Task: estimate the Boltzmann equation in r2SCAN result for BaPbSi in Pmn21 (temperature: 300).
Answer: mean lattice thermal conductivity in r2SCAN at 300 K 0.48 W/(m K), lattice thermal conductivity in its worst direction at 300 K by the Boltzmann equation in r2SCAN 0.40 W/(m K), ratio of the best direction's lattice thermal conductivity to the worst's at 300 K by the Boltzmann equation in r2SCAN 1.43, mean width of the phonons, as a share of their frequency, at 300 K by the Boltzmann equation in r2SCAN 4.50 % and share of the lattice thermal conductivity that is tunnelling between modes at 300 K by the Boltzmann equation in r2SCAN 20.31 %